Computed values

## CuIn (P4/mmm, No. 123)
PET-OMAD-S (machine-learned potential) results
C11: 97.23 GPa
C12: 81.60 GPa
C13: 71.43 GPa
C33: 105.6 GPa
C44: -5.28 GPa

## Pb2Bi (P6/mmm)
SevenNet-0 (machine-learned potential) results
C11: 46.58 GPa
C12: 43.62 GPa
C13: 30.00 GPa
C33: 71.13 GPa
C44: -1.60 GPa

## Ru₃W (R3̄m, No. 166)
PET-OMAD-S (machine-learned potential) results
C11: 459.6 GPa
C12: 293.9 GPa
C13: 181.2 GPa
C33: 542.5 GPa
C44: 16.19 GPa

## ZnSnO₂ (P4mm, No. 99)
DFT-LDA results
remark: doubtful: the cell is unstable against strain in DFT
C11: 104.0 GPa
C12: 95.22 GPa
C13: 9.29 GPa
C33: 20.39 GPa
C44: -7.71 GPa

## CuTa (R3̄m, No. 166)
EAM (force field) results
C11: 220.7 GPa
C12: 108.3 GPa
C13: 48.64 GPa
C33: 220.1 GPa
C44: 23.10 GPa

## NbHfSn₂O₆ (Fm3̄m, No. 225)
MACE-MPA-0 (machine-learned potential) results
C11: 264.5 GPa
C12: 101.0 GPa
C44: -78.21 GPa

## VTaN₂ (P3m1, No. 156)
SevenNet-0 (machine-learned potential) results
C11: 188.5 GPa
C12: 262.1 GPa
C13: 183.5 GPa
C33: 503.2 GPa
C44: 18.44 GPa

## Na2CuBr3 (P-3m1)
PET-MAD-S 1.6 (machine-learned potential) results
remark: doubtful: the cell is unstable against strain in DFT
C11: -26.15 GPa
C12: 99.17 GPa
C13: 21.84 GPa
C33: 49.33 GPa
C44: -24.42 GPa

## B2 TaRu (Pm-3m)
PET-OMat-S (machine-learned potential) results
remark: doubtful: the cell is unstable against strain in DFT
C11: 215.4 GPa
C12: 263.7 GPa
C44: 58.75 GPa

## CuPSe₂ (R3m, No. 160)
SevenNet-0 (machine-learned potential) results
C11: 40.58 GPa
C12: 71.36 GPa
C13: 38.42 GPa
C33: 51.19 GPa
C44: -14.00 GPa

## KAsCO (R3m, No. 160)
DFT (PBEsol) results
remark: doubtful: the cell is unstable against strain in DFT
C11: 6.59 GPa
C12: 9.09 GPa
C13: 5.16 GPa
C33: 10.76 GPa
C44: -16.19 GPa

## Sn2HgSeTe2 (P3m1)
PET-OMat-S (machine-learned potential) results
C11: 50.96 GPa
C12: 39.06 GPa
C13: 36.60 GPa
C33: 55.88 GPa
C44: -5.76 GPa

## WZn₆O₈ (Fm3̄m, No. 225)
SevenNet-l3i5 (machine-learned potential) results
C11: 125.0 GPa
C12: 141.5 GPa
C44: 54.08 GPa

## BaZrS3 (P63/mmc)
PET-MAD-S 1.6 (machine-learned potential) results
C11: 76.19 GPa
C12: 30.51 GPa
C13: 12.99 GPa
C33: 119.0 GPa
C44: -14.37 GPa

## Y3InS3Se3 (R3m)
PET-OMAD-S+D3(BJ) (machine-learned potential) results
C11: 74.05 GPa
C12: 61.17 GPa
C13: 24.26 GPa
C33: 57.48 GPa
C44: 7.59 GPa

## HfFe₂V (Fm3̄m, No. 225)
SevenNet-0 (machine-learned potential) results
C11: 222.6 GPa
C12: 134.2 GPa
C44: -17.38 GPa

## NiRhFe₂ (P4/mmm, No. 123)
PET-OMat-S (machine-learned potential) results
C11: 170.9 GPa
C12: 183.3 GPa
C13: 131.5 GPa
C33: 262.9 GPa
C44: 93.40 GPa

## InNaCl₄ (P3m1, No. 156), on the lattice of NaInBr4
DFT-LDA results
C11: -7.63 GPa
C12: -16.29 GPa
C13: -45.21 GPa
C33: -70.20 GPa
C44: 1.54 GPa

## bcc Au
EAM (force field) results
C11: 148.7 GPa
C12: 156.6 GPa
C44: 53.32 GPa

## GaBiN₂ (P3m1, No. 156)
DFT-LDA results
remark: doubtful: the cell is unstable against strain in DFT
C11: 224.7 GPa
C12: 83.04 GPa
C13: 44.71 GPa
C33: 108.2 GPa
C44: -65.15 GPa

## Sn₂Na (I4/mmm, No. 139)
DFT (PBEsol) results
remark: doubtful: the cell is unstable against strain in DFT
C11: 27.20 GPa
C12: 53.55 GPa
C13: 24.18 GPa
C33: 32.99 GPa
C44: 10.63 GPa

## B2 RuNb
optB88-vdW results
remark: doubtful: the cell is unstable against strain in DFT
C11: 145.4 GPa
C12: 283.1 GPa
C44: 64.96 GPa

## Sn₃Y (Fm3̄m, No. 225)
r2SCAN meta-GGA results
remark: doubtful: the cell is unstable against strain in DFT
C11: 10.16 GPa
C12: 79.37 GPa
C44: 2.22 GPa

## AlLaO₃ (P3m1, No. 156)
DFT (PBE) results
remark: doubtful: the cell is unstable against strain in DFT
C11: 152.2 GPa
C12: 116.0 GPa
C13: 48.49 GPa
C33: 56.61 GPa
C44: 28.98 GPa

## Zn₂AgCd (Fm3̄m, No. 225)
MACE-MPA-0 (machine-learned potential) results
C11: 57.38 GPa
C12: 70.94 GPa
C44: 27.60 GPa

## LiLa (Pm3̄m, No. 221)
PET-OMAD-S (machine-learned potential) results
C11: 19.53 GPa
C12: 22.69 GPa
C44: 17.90 GPa

## CsCl-type RhTi
optB88-vdW results
remark: doubtful: the cell is unstable against strain in DFT
C11: 147.1 GPa
C12: 216.2 GPa
C44: 55.51 GPa

## CaZnNI (R3m)
PET-OMat-S (machine-learned potential) results
C11: 111.0 GPa
C12: 55.46 GPa
C13: 17.79 GPa
C33: 84.63 GPa
C44: -18.16 GPa

## Zn₂SnMgO₄ (P3m1, No. 156)
MACE-MPA-0 (machine-learned potential) results
remark: doubtful: the cell is unstable against strain in DFT
C11: 135.4 GPa
C12: 69.14 GPa
C13: 50.84 GPa
C33: 133.7 GPa
C44: -39.25 GPa

## PdCo₄Pt₅ (P4/m, No. 83)
MACE-MPA-0 (machine-learned potential) results
C11: 182.7 GPa
C12: 253.6 GPa
C13: 174.7 GPa
C33: 360.8 GPa
C44: 93.40 GPa

## Ag₃CsO₂ (P3̄m1, No. 164)
MACE-MPA-0 (machine-learned potential) results
C11: 26.60 GPa
C12: 14.01 GPa
C13: 3.70 GPa
C33: 16.60 GPa
C44: 1.53 GPa

## TaScO₂S₂ (R3̄m, No. 166)
SevenNet-0 (machine-learned potential) results
C11: 231.9 GPa
C12: 192.3 GPa
C13: 84.29 GPa
C33: 158.1 GPa
C44: -61.02 GPa